First-principles data

When a neutral Zn vacancy (V_Zn) in ZnS (zinc sulphide) (#119) (S-rich chemical potentials, 32 atoms per supercell, biaxial ε_∥ = -1.2% in (001)) is calculated with AM05 (remark: doubtful: it includes the strain energy of another functional's geometry), the ΔE_f is 2.69 eV.
We ran PBEsol on neutral Ca on the Mg site (Ca_Mg) (site 2 of 2) in Mg4CaO5 (#166) (supercell of 40 atoms) and found that its mean radial displacement of the defect's first coordination shell (positive outward) is 0.097 angstrom and its largest displacement of a host atom is 0.099 angstrom.
When Sb substituting for V in a sheet of VF4 (1 in 4) is calculated with LDA, the vacuum work function is 6.73 eV.
We ran PET-OMat-S (machine-learned potential) on Al2Sc2GaInN6 (#8) and found that its heat of formation is -1.06 eV/atom.
We ran PBE on a neutral Cu vacancy (V_Cu) in Al4CuPtIr2 (#6) (supercell of 32 atoms) and found that its mean radial displacement of the defect's first coordination shell (positive outward) is -0.016 angstrom and its largest displacement of a host atom is 0.076 angstrom.
We ran PBE on a (10-11) slab of GeSb2Te4 (GST124) (#166) (11.0-Å-thick slab) and found that its vacuum work function is 4.26 eV.
We ran LDA on a free-standing 2D crystal of Zn2NCl (#160) (2-layer-thick film) (remark: doubtful: the k-mesh, or the interpolation on it, may be too coarse) and found that its vacuum work function is 4.11 eV.
We ran GFN1-xTB (tight binding) on ordered In0.6Ga0.4P (#119) and found that its G_H is 31.09 GPa, its Young's modulus (Voigt–Reuss–Hill average) is 81.49 GPa, its C11 is 119.1 GPa, its C12 is 37.62 GPa, its C13 is 57.94 GPa and its C33 is 100.6 GPa.
We ran PBE on an IrLaGe3(1 0 0) slab (#107) (8.9-Å-thick slab) and found that its vacuum work function is 4.10 eV.
When NiAs-type molybdenum mononitride (#194) is calculated with PBEsol, the a-axis length is 2.894 angstrom, the c lattice constant is 5.427 angstrom, the density is 9.274 g/cm^3, the mean distance to the closest neighbouring atom is 2.153 angstrom and the closest atom–atom distance is 2.153 angstrom. Experiment gives MoN (hexagonal) a density of 9.18 g/cm³ (theoretical (full) density).
We ran PBEsol on RuZrSr2O6 (#87) and found that its a-axis length is 5.634 angstrom, its c lattice constant is 8.078 angstrom, its density is 6.003 g/cm^3, its mean distance to the closest neighbouring atom is 2.111 angstrom and its average bond length from Sr to its 12 closest atoms is 2.837 angstrom.
When NiTiSi4 (#166) is calculated with MACE-MPA-0 (machine-learned potential), the volume is 14.8 Å³ per atom.